First-principles data

[r²SCAN] Ba4SrIr3O12 [C2/m]: net magnetic moment μ = 0.00 μ_B/atom
[r²SCAN] Ti3Ni2Ir [Cmmm]: net magnetic moment μ = 0.00 μ_B/atom
[r²SCAN+U+rVV10] Cs3HgMn2Cl9 [R-3m]: net magnetic moment μ = 0.00 μ_B/atom
[r²SCAN] Fe15Pd [Pm-3m]: net magnetic moment μ = 2.54 μ_B/atom
[r²SCAN+U] TlFeF6 [P-31c]: net magnetic moment μ = 0.00 μ_B/atom
[r²SCAN] FeNiCu2 [P4mm]: net magnetic moment μ = 0.88 μ_B/atom
[r²SCAN] Sc2CoPt [P4/mmm]: net magnetic moment μ = 0.17 μ_B/atom
[r²SCAN] Ba2Sr3Sn4 [P21/c]: net magnetic moment μ = 0.09 μ_B/atom